compound & symmetry & system & method & remark & result \\
\hline
a parallel bilayer of SnS2 on GaSe midway between AbbA BcA and AbbA CaB stacking & - & sites lettered from the bottom, anions in capitals, strained to a common lattice & rev-vdW-DF2 & not checked against measurements; sensitive to the choice of valence shells & energy difference from the AbbA BcA-stacked bilayer 19.69 meV per unit cell; interlayer spacing d (between the facing atomic planes) 3.198 Å \\
wurtzite AlN with 8.33% B and 8.33% Y on the cation sublattice & - & zero pressure, one Al$_{40}$B$_{4}$Y$_{4}$N$_{48}$ SQS & DFT (PBEsol) & - & static dielectric constant in the c-plane, strain-clamped 10.32; low-frequency dielectric constant for E ∥ c, clamped cell 11.60 \\
N on O's site in amorphous In-Ga-Zn oxide (In:Ga:Zn = 2:1:1) & - & at an O site originally bonded to Zn at 1.98 Å, In at 2.07 Å, In at 2.15 Å, In at 2.28 Å & HISS & a learned potential made the glass; not checked against measurements, and a related check on crystals missed; one site in one model & E$_{CBM}$ - E(+1/-1) 1.00 eV; E(+1/-1) - E$_{VBM}$ 2.16 eV \\
the gas-phase reaction RuF5 → RuF4 + F & - & - & r2SCAN+rVV10//PBE0-D3(BJ) & not checked against measurements & molar reaction enthalpy at 298 K 302.5 kJ/mol \\
aqueous H4P2O7 & - & singlet, closed by a hydrogen bond from an acidic OH to another of its oxygens, protonated at phosphoryl O ×4; ligand, in any protonation state: pyrophosphate & B3LYP-D4/C-PCM with no outer waters & - & highest normal-mode frequency (harmonic) 3721 cm^-1 \\
Si(100)-(2×1), with one H on each dimer atom & - & reaction Si-H* + Ru(tmm)(CO)3 → Si-Ru(CO)3(tmm·H)* (Ru(tmm)(CO)3 = tricarbonyl(trimethylenemethane)ruthenium) at a full inhibitor layer of butylphosphonic acid (bound by BuPO3H2 + H* → PC4H10O3* + H2; 5.1 per nm²), less one molecule per cell,, 1.18 nm² cell & optB88-vdW//r2SCAN+rVV10 & not checked against measurements; a surface atom is drawn up, over an unknown barrier; from a constrained structure, not a true saddle; other bonds change too & E$_{TS}$ − E(separated reactants) 4.91 eV; activation barrier from the adsorbed state 5.70 eV; transition-state energy difference between the inhibited and uninhibited surfaces (inhibited − uninhibited, each at its best site) 3.83 eV \\
amorphous In-Ga oxide (In:Ga = 1:5) & - & Ga atom (bonded to 5 O; 3.55 Å from the defect) at interstitial H (charge -1; as a hydroxyl; nearest metals Ga at 2.4 Å, Ga at 2.7 Å, In at 2.7 Å, Ga at 2.9 Å and Ga at 3.6 Å) & LAK on r2SCAN geometries & such values missed their lab check; a learned potential made the glass; metals trap two of the electrons, and in HSE06 such forms are almost never as stable as charge +1; includes a lasting rearrangement of the glass & ⁷¹Ga quadrupolar coupling constant C_Q -10.7 MHz \\
the third transition state in the aqueous oxidation of the Ga-As bond of Ga(OH)2(H2O)-AsH2 (a cluster model of GaAs) by H2O2 & - & 3 further explicit waters, etchant at 1 mol/L, multistep oxidation; at this point: Ga-O forms and Ga-As breaks & ωB97M-V/SMD//B3LYP-D4 & - & Ga-As WBO (bond to leaving group) 0.60; IAO-derived charge of the gallium center 1.16 e; IAO charge on the leaving As 0.83 e; Wiberg bond index (WBI) for the incipient Ga–O bond 0.08 \\
amorphous InGaZnO$_{4}$ cooled from the melt at 270 K/ps & - & O atom (bonded to 2 In and 2 Ga; 3.36 Å from the defect) at interstitial H (charge +1; as a hydroxyl; nearest metals Ga at 2.4 Å, In at 2.6 Å, In at 2.8 Å, Zn at 2.9 Å and Ga at 3.1 Å) & LAK on r2SCAN geometries & such values missed their lab check; a learned potential made the glass & ¹⁷O C_Q -2.68 MHz \\
TiN(111), with a full layer of O in the places of the next N, and H on one O in three, carrying the product of Mo(CO)6 → Mo(CO)5* + CO & - & reaction Mo(CO)5* + H2 → Mo(CO)5(H2) (which leaves the surface), simulation cell cross-section 0.93 nm² & r2SCAN+rVV10 & not checked against measurements; the precursor's own reaction is doubtful & activation barrier from the adsorbed state 0.89 eV; E$_{TS}$ − E(separated reactants) 0.78 eV; final-state energy with products adsorbed, relative to reactants at infinite separation 0.14 eV \\
isolated neutral Na–Ta atom pair & - & most stable electronic state found, E = 0 for the dissociated atoms & scalar-relativistic PBE0 & not checked against measurements & interatomic potential energy U(r) at r = 0.6 Å 634.2 eV; interatomic potential energy U(r) at r = 0.7 Å 361.9 eV; interatomic potential energy U(r) at r = 0.8 Å 219.4 eV \\
monoclinic hafnium oxide & - & nitrogen atom occupying an oxygen lattice site, charge 0, spin 1/2, on the O site with 3 Hf at a mean 2.08 Å, about C1 symmetry, nucleus: Hf with 6 O at 2.05 to 2.27 Å and 1 N at 2.11 Å, 2.11 Å from the atom with the most spin & HSE06 hybrid DFT & this charge is never the stable one & spin density integrated over the atom's Voronoi cell 0.006 electrons; site-projected net spin of s character (PAW sphere) -0.001 electrons; d contribution to the site's PAW-sphere spin magnetisation 0.001 electrons \\
cubic aluminum arsenide & F$\bar{4}$3m & tensile axis ∥ [110], all other σ$_{ij}$ = 0 & r2SCAN meta-GGA & - & energy relative to the unstrained structure at 1% tensile strain 0.8 meV atom⁻¹; energy relative to the unstrained structure at 2.5% tensile strain 5.1 meV atom⁻¹; energy relative to the unstrained structure at 5% tensile strain 19.4 meV atom⁻¹; energy relative to the unstrained structure at 7.5% tensile strain 41.5 meV atom⁻¹; energy relative to the unstrained structure at 10% tensile strain 70.4 meV atom⁻¹; energy relative to the unstrained structure at 12.5% tensile strain 104.8 meV atom⁻¹ \\
Mn_Al substitutional defect at the (112) symmetric [1$\bar{1}$0]-tilt grain boundary in θ-CuAl$_{2}$ & - & Γ = 1/0.83 atoms/nm² & r2SCAN meta-GGA & not checked against measurements; the fracture surfaces are metastable & Rice-Wang ΔW$_{sep}$ per solute, no solute migration to a better surface site after cleavage (< 0 embrittling) 0.79 eV; solute-induced change in work of separation, without solute migration to a more stable surface site 0.15 J/m2; ΔE$_{seg}$,surf vs substitutional site in bulk CuAl$_{2}$, as-cleaved solute position, negative if bound 0.33 eV \\
reaction of adsorbed cyclo[C(C(CH$_{2}$)$_{2}$)CH(O)CHC(CH$_{2}$)CHCH] with adsorbed O to adsorbed cyclo[C(C(CH$_{2}$)$_{2}$)CH(O)CHC(CH)CHCH] and OH on Ru(0001) & - & - & r2SCAN+rVV10//rev-vdW-DF2 & the same calculation in rev-vdW-DF2 missed its lab check & energy barrier measured from the isolated adsorbed reactants 2.17 eV \\
beta-silicon nitride & P6$_{3}$/m & interstitial tantalum, charge -2, spin 1/2, about C1 symmetry, nucleus: Si with 4 N at 1.73 to 1.76 Å, 3.51 Å from the atom with the most spin & PBEsol on HSE06 geometries & a lower, rearranged state exists & spin density integrated over the atom's Voronoi cell 0.007 electrons \\
CNMe adsorbed on hydroxylated α-Al2O3(0001), with 15.3 bridging OH per nm² & - & coverage 0.73 per nm², intact & r2SCAN+rVV10 & - & deformation energy of the substrate 0.05 eV; deformation energy of the adsorbate 0.00 eV; interaction term of the adsorption energy, with adsorbate and surface in their deformed geometries -0.46 eV; change in nonlocal dispersion energy on adsorption -0.18 eV; ΔZPVE upon adsorption 0.03 eV; highest-frequency harmonic mode of the adsorbate 3110 cm^-1 \\
adsorbate-free W(110) & - & C atom (in C2H6Al; bonded to 3 H and Al, and to W of the surface) of reacted AlMe2Cl (split into C2H6Al (on W) and Cl (on W)), coverage 0.88 × 10¹⁴ cm⁻² & RPBE ΔSCF on r2SCAN+rVV10 geometries & its lab check passed, but had no case like this; other products may be lower & carbon 1s electron binding energy below the Fermi level after calibration against a single experimental peak 283.46 eV \\
Ge–O bond cleavage in Ge(OH)$_{3}$-OGeH$_{3}$ (a cluster model of GeO$_{2}$) by HF together with H$_{3}$O⁺ in aqueous solution & - & 3 additional explicit water molecules, 1 M preassociated etchant, associative pathway & PBE0-D3(BJ)/SMD//B3LYP-D4 & this method missed its lab check; the change with temperature is unreliable & log10 of the per-bond transition state theory rate in s⁻¹ at 80 °C with 1 M preformed etchant complex 5.3 \\
gas-phase reaction Ru(C2H5)Cp(CO) + cyclo[NHSiH2NHSiH2] → RuH(cyclo[NSiH2NHSiH2])(C2H5)Cp(CO) & - & second reactant: a molecular model of a silazane ring of two Si; surface modeled: silicon nitride & PW6B95-D3(BJ)//ωB97X-D3(BJ) & not checked against measurements; a structure keeps a stray imaginary mode; a species has a lower, rearranged form & ΔH of reaction at 298 K 55.5 kJ/mol \\
pseudomorphic Rh on V(110) & - & 3 monolayers & r2SCAN+rVV10 & the slab's magnetism may be an artefact & work function 5.25 eV; d$_{min}$ between first-ML atoms and substrate V 2.52 Å; first-layer Bader charge per atom -0.43 e; absolute Hirshfeld spin moment per atom of the top layer 0.79 μB; d-band center of the top layer relative to the Fermi level -1.96 eV \\
Ti–O bond cleavage in Ti(OH)$_{3}$-OTi(OH)$_{3}$ (a cluster model of TiO$_{2}$) by HF in aqueous solution & - & plus 3 explicit H2O, etchant conc. 1 M, route beginning with attachment of the incoming group to the metal & ωB97M-V/C-PCM//B3LYP-D4 & this method missed its lab check; the change with temperature is unreliable; the metal has fewer neighbors than in many solids, so may react far more easily than its film; the metal may hold too few waters; ωB97M-V's barriers on metals are below measured ones; forms with a further bridge, which can be much lower, were left out & log10 of the reaction rate per bond in 1/s from the Eyring equation at 80 °C with 1 M etchant 3.9 \\
bare (010) surface of NiSi (space group Pnma, b < a and b < c) & - & C atom (bonded to 2 F and C, and to Si of the surface; one of 2 alike) of intact adsorbed hexafluorobutadiene, coverage 0.89 × 10¹⁴ cm⁻² & r2SCAN on r2SCAN+rVV10 geometries & the thin slab distorts; the surface is metastable, as it has a lower form; at best metastable, as a reacted form is lower & ground-state q$_{Bader}$(C) 0.65 e; Bader charge on C in the core-hole state, including the charge of the hole 0.01 e; extra electrons in the adsorbate's Bader volumes with the core hole relative to the ground state (overestimate of charge transfer) 0.52 \\
amorphous In-Ga-Zn oxide (In:Ga:Zn = 1:1:4) & - & Zn atom (bonded to 4 O at 1.97 to 2.04 Å), defect-free, quenched sample 2 & r2SCAN meta-GGA & such values missed their lab check; a learned potential made the glass & C_Q (e²qQ/h) of ⁶⁷Zn 11.7 MHz; asymmetry parameter η of the electric field gradient tensor 0.71 \\
elementary step CHC* + * → C2* + H* on Rh(111) & - & - & RPBE//rev-vdW-DF2 & not checked against measurements & ΔE$_{rxn}$ (species adsorbed separately) 0.59 eV \\
a-In–Ga–Zn–O with cation ratio In:Ga:Zn = 1:3:6 & - & Ga atom (neighbours O at 1.82, 1.83, 1.90 and 1.91 Å; nearest metal Zn at 2.70 Å; 5.14 Å from the defect) at an O vacancy (charge +1; the missing O was bonded to 1 In and 2 Zn; nearest metals In at 2.0 Å, Zn at 2.5 Å, Zn at 2.9 Å, Zn at 2.9 Å and Zn at 3.0 Å) & r2SCAN meta-GGA & not checked against measurements; a learned potential made the glass; it may ionize in a larger cell; this method's Ga and In couplings were 30 to 70% too small in two measured radicals; the isotropic part lacks core polarization; this form is never the stable one in HSE06 & isotropic hyperfine parameter for ⁶⁹Ga 52.8 MHz; smallest-magnitude principal value of the ⁶⁹Ga hyperfine tensor 50.7 MHz; principal value of A(⁶⁹Ga) with the second-largest magnitude 51.2 MHz; principal ⁶⁹Ga hyperfine coupling constant of largest magnitude 56.7 MHz \\
Si3Ge (P-4m2) with B on 2.08% of the Ge sites (2.5×10²⁰ cm⁻³) & - & ordered alloy, periodic array of neutral dopants, at the undoped r2SCAN lattice, no spin-orbit coupling & r2SCAN meta-GGA & not checked against measurements & energy of the conduction valley at 0.33 of the way from Γ to Z relative to the band edge (undoped host) 0.189 eV; change on doping in the energy of the conduction valley at 0.33 of the way from Γ to Z relative to the band edge -0.007 eV \\
free-standing 2H-MoSe$_{2}$ monolayer with Br at the Se site & - & - & dielectric-dependent range-separated hybrid r2SCAN & such values missed their lab check & E(+1/0) - E$_{VBM}$ 1.45 eV; E$_{CBM}$ - E(+1/0) 0.98 eV; vacuum-referenced (+1/0) charge transition level -4.53 eV; E(0/-1) - E$_{VBM}$ 2.20 eV; E$_{CBM}$ - E(0/-1) 0.24 eV; vacuum-referenced (0/-1) charge transition level -3.79 eV \\
gas-phase ion-pair production with cation rearrangement (e⁻ + Si(O)HBr → Si(O)H⁺ + Br⁻ + e⁻) & - & - & r2SCAN-D4//ωB97X-D3(BJ) & not checked against measurements & thermochemical threshold at 0 K 7.03 eV \\
cubic zirconium nitride & Fm$\bar{3}$m & random distribution of Si on the Zr sublattice, c = 12.0/100 per lattice site, or 24% relative to Zr sites only & r2SCAN on PBEsol geometries & the lattice partly rebuilt itself on relaxing & DOS at E$_{F}$ 0.29 states/(eV atom) \\
O on an outer site of N in free-standing monolayer WSi2N4 & - & - & rev-vdW-DF2 & - & stable charge state at midgap Fermi level 1 e \\
gas-phase dissociative ionization e⁻ + Sc(vinyl)Cl2 → ScCl2 + C2H3⁺ + 2 e⁻ & - & - & PBE0-D3(BJ)//ωB97X-D3(BJ) & not checked against measurements & thermochemical threshold at 0 K 12.22 eV \\